Computed values

According to rev-vdW-DF2, the transition state for diffusion of Cl into the Si/Ti-terminated C54-TiSi2(131) surface (axes a < b < c, 1.4 Cl atoms/nm², between its most stable site on the surface and that 2.15 to 4.3 Å deep) (remark: the saddle leads to a state with a displaced host atom) has a Δz of Cl from the topmost clean-surface atoms (positive outward) of -3.50 angstrom, a nearest Cl–Ti separation of 2.27 angstrom, a nearest Cl–Si separation of 2.37 angstrom and a Bader charge of the chlorine atom of -0.86 e. According to r2SCAN ΔSCF on r2SCAN+rVV10 geometries, a surface Pt atom (bonded to 9 Pt, and to O of the adsorbate; level with the adsorbate-free surface's top heavy atom) beside intact adsorbed acetylacetone (enol) on clean Pt(111) surface (coverage 0.94 per nm²) (remark: its lab check passed, but had no case like this) has a binding energy of the Pt 4f7/2 photoemission line (zero at the Fermi level, calibrated using one measured line) of 71.29 eV, a XPS chemical shift of Pt 4f7/2 from the substrate component of 0.23 eV, an initial-state contribution to the substrate-referenced platinum 4f7/2 binding-energy shift of 0.14 eV and a final-state (screening) contribution to the Pt 4f7/2 binding energy shift from the substrate line of 0.09 eV. At the rev-vdW-DF2 level, SiH4 on Ni-terminated δ-Ni2Si(100) (b < a < c setting) with 5.7 CO nm⁻² preadsorbed (1.05 nm² cell) (remark: the layer rearranges into a higher form than its reference, and a lower one may exist; it may split as it lands) shows a Bader charge on the adsorbate (net) of 0.05 e, an adsorption-induced work function change of -0.15 eV and a highest harmonic vibrational frequency of the adsorbate of 2169 cm⁻¹. At the rev-vdW-DF2 level, SiH3 adsorbed on the Ir(111) surface precovered with 7.8 × 10^14 Cl atoms/cm² (1.03 nm² cell) (remark: a bond is so stretched that an adsorbate may be little more than its pieces; the layer rearranges into a higher form than its reference, and a lower one may exist; an adsorbed state may be short-lived; the search may have missed a lower arrangement of the layer) shows a minimum adsorbate–surface Si–Ir distance of 2.30 angstrom, a minimum adsorbate–surface H–Ir distance of 1.63 angstrom and a maximum Si-H bond length within the adsorbate of 1.86 angstrom. At the PBEsol ΔSCF on r2SCAN+rVV10 geometries level, an N atom (in C8H25N4Ti; bonded to 2 C and Ti; one of 3 alike) of reacted Ti(NMe2)4 (turned into C8H25N4Ti (with H from the slab, on O)) on β-Si3N4(0001) with 6.0 OH and 6.0 NH per nm² (coverage 0.67 per nm²) (remark: its lab check passed, but had no case like this; the surface is metastable, as it has a lower form; other products may be lower) shows a N 1s binding energy (referenced to the vacuum level of the adsorbate-free surface, calibrated to one measured line) of 403.05 eV and a XPS chemical shift of N 1s from the substrate component of 0.13 eV. At the r2SCAN ΔSCF on r2SCAN+rVV10 geometries level, a surface Hf atom (bonded to 4 O and 2 F, and to O of the adsorbate; 1.0 Å below the adsorbate-free surface's top heavy atom; one of 2 alike) beside reacted Si(OEt)4 (split into C6H15O3Si (on Hf and O) and C2H5O (on Hf)) on F-terminated monoclinic HfO2(001) (7.6 bridging F/nm²) (coverage 0.95 per nm²) (remark: its lab check passed, but had no case like this; one of several forms of this termination; the surface is metastable, as it has a lower form; its calibration, in a metal, may not carry over; other products may be lower; less sure for a transition metal in a compound) shows a Hf 4f7/2 binding energy (referenced to the vacuum level of the adsorbate-free surface, calibrated to one measured line) of 22.77 eV. According to HSE06, Hf on Si's site next to P on Si's site in α-quartz SiO2 in P3221 (charge 0, spin 1/2, about C1 symmetry, nucleus: Si with 4 O at 1.60 to 1.63 Å, 3.14 Å from the atom with the most spin) (remark: this charge is never the stable one; the isotropic part lacks core polarization) has a ²⁹Si principal hyperfine coupling constant (smallest in magnitude) of -4.81 MHz, an intermediate-magnitude principal value of the ²⁹Si hyperfine tensor of -5.61 MHz and a ²⁹Si A-tensor eigenvalue of greatest magnitude of -10.9 MHz. According to HSE06, Re on Ta's site in Ta3N5 in Cmcm (on the 8f site with 6 N neighbours at a mean 2.09 Å) has a zero-phonon line for hole capture in charge state +1 of 1.35 eV, a lattice reorganization energy λ (h⁺ capture, initial q = +1) of 0.60 eV, a ⟨ħω⟩ (h⁺ capture, initial q = +1) of 67 meV, a Huang–Rhys factor (lower bound) for hole capture in the +1 charge state of 8.9, a classical barrier ΔEb for non-radiative hole capture in the +1 charge state of 0.24 eV and a PL peak position for radiative hole capture by the +1 charge state of 0.75 eV. At the LDA level, Hf0.25Zr0.75O2 in the tetragonal P42/nmc phase with 3.12% titanium substitution on the cation sublattice (stress-free, one quasi-random Zr24Hf7TiO64 cell) (remark: the same calculation in r2SCAN+rVV10 missed its lab check) shows a ⟨ε^S⟩, static relative permittivity of 42.6, a smallest principal value of εr^S (static) of 20.5, an intermediate principal static dielectric constant at constant strain of 53.5 and a highest principal static k value at fixed strain of 53.8. At the PBEsol on rescaled r2SCAN geometries level, a substrate-free layer, 0.67 nm thick, parallel to the (101) plane of Os2Al3 in I4/mmm, tetragonal (11 atomic layers, both faces Al-terminated and cut 0.59 Å above the next Al layer, 300 K, current along [1-1-1]) (remark: not checked against measurements) shows a ballistic conductance per unit width at E − EF = -0.2 eV of 3.63 G₀/nm, a ballistic conductance per unit width at E − EF = -0.1 eV of 4.10 G₀/nm, a ballistic conductance per unit width at E − EF = +0.1 eV of 3.43 G₀/nm and a ballistic conductance per unit width at E − EF = +0.2 eV of 3.00 G₀/nm. At the r2SCAN level, interstitial hydrogen close to the interface between Al2SiO5 and GaN(0001) (1.8 Å into the GaN from interface 1, the Ga face, (0001), of GaN against Al2SiO5, bonded to 1 N at charge +1, bonded to 1 Ga at charge -1) (remark: one site in one model; its depth differs with its charge; the same calculation in HSE06 missed its lab check) shows a +1/-1 CTL relative to the GaN VBM of 2.07 eV. According to PBEsol ΔSCF on r2SCAN+rVV10 geometries, a surface O atom (bonded to 2 H and Zr; donating an H bond to I; 1.0 Å above the adsorbate-free surface's top heavy atom) beside reacted HI (split into I (on Zr) and H (on O)) on hydroxylated monoclinic ZrO2(-111), with 4.5 bridging OH per nm² (coverage 0.75 per nm²) (remark: its lab check passed, but had no case like this; other products may be lower) has an O 1s binding energy (referenced to the vacuum level of the adsorbate-free surface, calibrated to one measured line) of 538.20 eV and a XPS chemical shift of O 1s from the substrate component of 3.37 eV. At the DD-r2SCAN level, Al on Y's site in cubic Y2O3 in Ia-3 (on the Y site with 6 O neighbours at a mean 2.28 Å, net spin 1 μB at charge +1 and 0 μB at charge 0) (remark: such values missed their lab check) shows a vertical emission energy for radiative capture of an electron by the defect in charge state +1 of 3.81 eV and a vertical excitation energy from the defect level to the CBM, initial charge state 0 of 6.45 eV. At the ωB97X-D3(BJ) level, an intermediate in the gas-phase formation of Ta(CH3)3Br2 and Al(CH3)2Br from Ta(CH3)2Br3 and Al(CH3)3 via ligand exchange (singlet, with both the old and the new bonds) shows a S − ΣS(free reactants) at 298 K, 1 bar of -189.9 J/(mol K) and an overall charge on the first reactant's atoms by Hirshfeld (stockholder) partitioning of 0.07 e. At the PBEsol ΔSCF on r2SCAN+rVV10 geometries level, a C atom (in C4H10AlO; bonded to H, O and 2 C) of reacted AlMe2(OiPr) (split into C4H10AlO (on Al and N) and CH3 (on Al)) on bare AlN (10-10) substrate (coverage 0.59 per nm²) (remark: its lab check passed, but had no case like this; other products may be lower) shows a C 1s binding energy (referenced to the vacuum level of the adsorbate-free surface, calibrated to one measured line) of 291.69 eV. According to HSE06, the Ga_Si-Se_Si associate in diamond cubic elemental silicon in Fd-3m, cubic (charge 0, spin 1/2, about C3v symmetry, nucleus: Si with 4 Si at 2.36 Å, 4.49 Å from the atom with the most spin, mean of 3 alike) (remark: probably depends on the cell's size; the isotropic part lacks core polarization) has an isotropic ²⁹Si hyperfine parameter A_iso of -10.2 MHz and an anisotropic part b of the silicon-29 hyperfine interaction (where A∥ = a + 2b) of 0.07 MHz. At the PBE0-D3(BJ)/SMD//B3LYP-D4 with no outer waters level, the aqueous conversion of [WO(C2H3O2)(OH)2(H2O)2] (distorted octahedral, doublet, ligand bound by 1 carboxyl O) to [WO(C2H4O2)(OH)3] (trigonal bipyramidal, doublet, ligand bound by 1 carboxyl O, protonated at carboxyl O) (balanced by liquid water; ligand, in any protonation state: acetate) (remark: not checked against measurements) shows a change in standard Gibbs free energy at 25 °C of 4.9 kJ/mol. According to DD-PBE0 on HSE06 geometries, the Al_Hf-W_Hf associate in ordered Hf0.5Zr0.5O2 in Pc, monoclinic (polar orthorhombic phase, Hf and Zr in alternate (001) planes, charge -1, spin 1, about C1 symmetry, nucleus: Zr with 7 O at 2.02 to 2.34 Å, 3.41 Å from the atom with the most spin) (remark: not checked against measurements) has a ⁹¹Zr quadrupole coupling constant CQ of -28.9 MHz. At the ωB97X-D3(BJ) level, the gas-phase protolysis transition state [TiI4···CH3C(O)OH]‡ leading to Ti(CH3C(O)O)I3 + HI (singlet path) shows a length of the breaking Ti–I bond of 3.01 angstrom, a MBO(Ti–I) for the breaking bond of 0.44, a length of the breaking H–O bond of 1.67 angstrom, a MBO(H–O) for the breaking bond of 0.12, a length of the developing titanium–oxygen bond of 1.82 angstrom and a Mayer bond order (MBO) of the Ti–O bond being formed of 0.85. According to r2SCAN on HSE06 geometries, interstitial Fe in diamond-cubic Ge in Fd-3m (at the measured lattice, charge +1, spin 3/2, about C3v symmetry, nucleus: Ge with 4 Ge at 2.44 to 2.45 Å, 4.75 Å from the atom with the most spin, mean of 3 alike) (remark: the isotropic part lacks core polarization) has an isotropic hyperfine coupling A_iso of the ⁷³Ge nucleus of -1.68 MHz and an anisotropic ⁷³Ge hyperfine coupling constant b (A∥ = a + 2b) of -0.17 MHz. At the r2SCAN level, cubic SrTiO3 (Pm-3m) doped with Y on 3.7% of the Sr sites (6.2×10²⁰ cm⁻³) (periodic array of neutral dopants, at the undoped r2SCAN lattice, no spin-orbit coupling) (remark: the same calculation in HSE06 missed its lab check; forms that distort the whole host were lower) shows a m*e,opt of the undoped host in the RBA at matched carrier density of 0.714 m0 and an unscreened plasma frequency ħω_p (rigid-band model of the undoped host, same electron density) of 1.10 eV. According to rev-vdW-DF2, CH3C(O)2CHC(CH3)O adsorbed on Rh(100) (remark: this method missed its lab check) has a ΔE_form with CH4, H2O and H2 gases as the energy reference of 4.54 eV. According to transition-state theory with Eckart tunneling on ωB97M-V//ωB97X-D3(BJ), the gas-phase protolysis Pt(CH3)3Cp + HBr → Pt(CH3)3Br + CpH (remark: this method missed its lab check on rates) has a log10 of the per-collision reaction probability at 100 °C in the high-pressure limit of -15.3, a log10 of the per-collision reaction probability at 200 °C in the high-pressure limit of -12.9, a log10 of the per-collision reaction probability at 300 °C in the high-pressure limit of -11.4 and a log10 of the per-collision reaction probability at 400 °C in the high-pressure limit of -10.3. According to ωB97M-V/SMD//B3LYP-D4 with no outer waters, the aqueous conversion of [Hf(HPO4)(H2PO4)(OH)3(H2O)]²⁻ (distorted octahedral, singlet, ligand bound by 2 phosphoryl O, protonated at phosphoryl O ×3) to [Hf(HPO4)2(OH)2]²⁻ (octahedral, singlet, ligand bound by 4 phosphoryl O, protonated at phosphoryl O ×2) (balanced by liquid water; ligand, in any protonation state: phosphate) (remark: not checked against measurements) has a change in standard Gibbs free energy at 25 °C of -0.5 kJ/mol. According to r2SCAN+rVV10, Pca2₁ HfO2 with 3.12% Mg on cation sites, compensated by vacancies on 1.56% of O sites (clamped to the polar phase's (001) plane at +2% biaxial strain, in its own lowest orientation, one quasi-random Hf31MgO63 cell) has a Bader charge of Mg (average) of 1.77 e, a Bader charge of Hf (average) of 2.73 e and a Bader charge of O (average) of -1.37 e. According to LDA, an α-In2Se3-type monolayer of Al2SeTe2 (Se-Al-Te-Al-Te from the bottom) (the polar form is the one with its fourfold metal below, in a form with sixfold metals and the middle anion off-centre, on the polar form's lattice) (remark: not checked against measurements; rough, as the gap is nearly or fully closed; the gap closes away from the polar form, so it's sensitive to the k-mesh) has an energy difference ΔE with respect to the polar phase of -5.02 meV per 5-atom cell. At the r2SCAN+rVV10 level, initially bare NiSi(010), in the setting Pnma, whose b is the shortest axis, after adsorbing 28.3 O per nm² (1.13 nm² cell) (remark: a rebuilt layer, which a real surface needn't reach; r2SCAN+rVV10's magnetism here may be an artefact; the starting surface has a lower form) shows an average Bader charge, before surface modification, on surface Ni atoms that receive 1 added O of -0.50 e, a mean net atomic charge (Bader) after modification, surface Ni with 1 added O neighbours of 0.00 e, a mean Ni–Si back-bond length before modification, for back bonds that stay intact, surface Ni bonded to 1 of the added O of 2.332 angstrom and a final mean length of surviving Ni–Si back bonds at surface Ni coordinated by 1 added O of 2.264 angstrom. According to r2SCAN+rVV10, the etch step (*Ge)2(*SiH)Ge• + CH3Cl(g) → (*Ge)2(*SiH)GeCl + CH3(g) (the dangling bond taking Cl from CH3Cl) on H-terminated Si0.5Ge0.5(100)-(2×1) with one H per dimer atom (1.22 nm² cell) (remark: one random arrangement of the alloy) has a Ge-Cl distance at the transition state (a bond that the reaction forms) of 2.43 Å, a scissile Cl–C bond length in the transition structure of 2.14 angstrom and a ν_imag(TS) (lower bound) of 348 cm⁻¹. At the r2SCAN level, the Ga knock-on in gallium monophosphide in F-43m, cubic (bonded to 4 P, 144-atom cell at 0 K, kicked along [1 1 0.17], 28° from pointing at a bonded neighbour, on a line that passes 0.5 Å from the Ga atom 3.8 Å ahead, one trajectory after a recoil of 35.7 eV) (remark: not checked against measurements) shows a maximum potential energy along the trajectory relative to the perfect crystal of 26.90 eV. According to HISS, Ga on Al's site near the interface of amorphous Al2O3 on amorphous In3GaZn2O8 (4.4 Å into the amorphous Al2O3 from interface 2, at a site bonded to 5 O) (remark: one site in one model; shallow levels aren't counted) has a charge state stable throughout the band gap of amorphous In3GaZn2O8 of 0.00 e. At the r2SCAN with HSE06 band edges level, a B_Zr center in orthorhombic perovskite lead(II) zirconate in Pbam, orthorhombic (remark: the host's gap is unsure; the carriers probably lie mostly on the host's atoms; this method missed its lab check) shows a (+/−) transition level above the valence band of 0.73 eV and a (+/−) transition level below the conduction band of 3.12 eV. At the DD-r2SCAN level, Tc on Ti's site in tetragonal SrTiO3 in I4/mcm (net spin 3 μB at charge 0 and 2 μB at charge -1) (remark: depends on the cell's size; may include a distortion of the host itself; from an extrapolated curve; such values missed their lab check) shows a lattice relaxation energy in charge state -1, starting from the relaxed structure of charge state 0 of 0.51 eV and a Huang–Rhys factor in charge state -1, starting from the geometry of charge state 0 of 12.